Task: estimate the r2SCAN result for LaRh2PdGa4 (R-3m).
Answer: ε″ (interband, 0.5 eV) 34, ε″ (interband, 0.75 eV) 39, ε″ (interband, 1 eV) 50, ε″ (interband, 1.25 eV) 28, ε″ (interband, 1.5 eV) 16 and ε″ (interband, 2 eV) 14

Q: What does r2SCAN give for TiMo3N4 (No. 221)?
A: The ε″ (interband, 0.5 eV) is 97, the ε″ (interband, 0.75 eV) is 47, the ε″ (interband, 1 eV) is 59, the ε″ (interband, 1.25 eV) is 53, the ε″ (interband, 1.5 eV) is 42 and the ε″ (interband, 2 eV) is 17.

Q: What does r2SCAN give for Sr3Ag8In3 (No. 71)?
A: The ε″ (interband, 3 eV) is 4.5 and the ε″ (interband, 5 eV) is 3.5.

Task: estimate the r2SCAN result for Ca2AuSn2 (No. 12).
Answer: ε″ (interband, 0.5 eV) 9.9, ε″ (interband, 0.75 eV) 8.7, ε″ (interband, 1 eV) 12, ε″ (interband, 1.25 eV) 15, ε″ (interband, 1.5 eV) 15 and ε″ (interband, 2 eV) 22

Task: estimate the r2SCAN result for CaPt5B2 (No. 71).
Answer: ε″ (interband, 3 eV) 15 and ε″ (interband, 5 eV) 6.3

Task: estimate the r2SCAN result for Cs3Cu8Se6 (No. 12).
Answer: ε″ (interband, 0.5 eV) 2.6, ε″ (interband, 0.75 eV) 1.4, ε″ (interband, 1 eV) 0.99, ε″ (interband, 1.25 eV) 0.63, ε″ (interband, 1.5 eV) 1.4 and ε″ (interband, 2 eV) 2.6

Task: estimate the r2SCAN result for PdPt5Sb2 (Pbam).
Answer: ε″ (interband, 0.5 eV) 58, ε″ (interband, 0.75 eV) 36, ε″ (interband, 1 eV) 28, ε″ (interband, 1.25 eV) 29, ε″ (interband, 1.5 eV) 32 and ε″ (interband, 2 eV) 31

Q: What does r2SCAN give for TiNbSnN (P-6m2)?
A: The ε″ (interband, 3 eV) is 14 and the ε″ (interband, 5 eV) is 11.

Q: What does r2SCAN give for SrAu8Zn4 (No. 139)?
A: The ε″ (interband, 3 eV) is 4.7 and the ε″ (interband, 5 eV) is 4.8.

Task: estimate the r2SCAN result for ordered LaPd2Ge1.5Si0.5 (No. 115).
Answer: ε″ (interband, 0.5 eV) 67, ε″ (interband, 0.75 eV) 41, ε″ (interband, 1 eV) 27, ε″ (interband, 1.25 eV) 21, ε″ (interband, 1.5 eV) 17 and ε″ (interband, 2 eV) 11

Task: estimate the r2SCAN result for CaNi4As2 (R-3m).
Answer: ε″ (interband, 3 eV) 6.9 and ε″ (interband, 5 eV) 7.2

Q: What does r2SCAN give for Pd7InS2 (No. 139)?
A: The ε″ (interband, 0.5 eV) is 48, the ε″ (interband, 0.75 eV) is 46, the ε″ (interband, 1 eV) is 44, the ε″ (interband, 1.25 eV) is 37, the ε″ (interband, 1.5 eV) is 31 and the ε″ (interband, 2 eV) is 17.

Q: What does r2SCAN give for ScMg2 (No. 191)?
A: The ε″ (interband, 3 eV) is 5.3 and the ε″ (interband, 5 eV) is 5.0.

Task: estimate the r²SCAN+rVV10 result for PdRh3Te8 (No. 12).
Answer: ε″ (interband, 0.5 eV) 32, ε″ (interband, 0.75 eV) 32, ε″ (interband, 1 eV) 28, ε″ (interband, 1.25 eV) 24, ε″ (interband, 1.5 eV) 26 and ε″ (interband, 2 eV) 22

Task: estimate the r²SCAN+rVV10 result for KRuP (P4/nmm).
Answer: ε″ (interband, 3 eV) 6.7 and ε″ (interband, 5 eV) 3.5

Q: What does r2SCAN give for Y2Pd3AuSn4 (P-4m2)?
A: The ε″ (interband, 3 eV) is 11 and the ε″ (interband, 5 eV) is 7.1.